DFT results

## MnCo3Si4 (R3, #146)
r²SCAN results
maximum magnetic moment on an individual atom: 0.60 μ_B
volume magnetization μ0M: 0.27 T
absolute value of the spin polarization at EF: 40 %
E(lowest non-FM order) − E(FM): 27 meV per magnetic atom

## Mg3ZnSc8Se16 (P2/m)
r²SCAN+rVV10 results
incompressibility: 59 GPa

## NaCaGd3Bi2Te2O13 (C2/m, #12)
r²SCAN results
V/N: 17.9 Å³/atom

## PdO2 (Pnnm, #58)
HSE06 results
computed band gap: 2.31 eV

## Al2TiSe4 (P-3m1)
r²SCAN+rVV10 results
enthalpy of formation: -1.04 eV/atom

## pre-perovskite PbTiO3 (I4/m, #87)
the study of doping limits (r²SCAN, against HSE06's band edges) results
p-type pinning energy relative to the VBM: 0.88 eV
n-type doping limit below the conduction band minimum: 0.34 eV

## CuAl (Pm-3m), (221) surface
r²SCAN results
specific surface energy: 1.02 J/m^2

## CdZnGe2O6 (R-3, #148)
r²SCAN results
computed band gap: 2.68 eV